Computed values

| Compound | System | Method | Remark | Result |
|---|---|---|---|---|
| aqueous hydrolysis of the Si-N bond of Si(OH)3-NH2 (Si3N4 cluster model) assisted by ethylenediamine (EDA) | explicit solvation by 3 further H2O, 1 mol dm⁻³ etchant, by an associative mechanism | ωB97M-V/C-PCM//B3LYP-D4 | this method missed its lab check | Gibbs energy of the reactant complex relative to the separated reactants (25 °C) 12.1 kJ/mol; Gibbs energy of the first transition state relative to the separated reactants (Si-O forms and H transfer, 25 °C) 42.3 kJ/mol; Gibbs energy of the first intermediate relative to the separated reactants (adduct, 25 °C) 19.8 kJ/mol; Gibbs energy of the second intermediate relative to the separated reactants (adduct, 25 °C) -8.0 kJ/mol; Gibbs energy of the third transition state relative to the separated reactants (Si-N breaks, 25 °C) 6.4 kJ/mol; Gibbs energy of the product complex relative to the separated reactants (25 °C) -36.4 kJ/mol |
| bare Cu(111) slab | O atom (in OH; bonded to H, and to 3 Cu of the surface) of reacted HO2 (split into OH (on Cu) and O (on Cu)), adsorbed at a surface density of 1.14 × 10¹⁴ per cm² | r2SCAN+rVV10 | other products may be lower | bond length O-H 0.96 Å; shortest bond length O-Cu (to the surface) 1.99 Å; longest bond length O-Cu (to the surface) 2.01 Å; height above the adsorbate-free surface's top heavy atom 1.3 Å |